cubic Laves phase Pt2Na, neutral Na vacancy, 24-atom supercell | r2SCAN | average nearest-neighbor outward relaxation at the defect site -0.025 Å | largest atomic shift in the host crystal 0.073 Å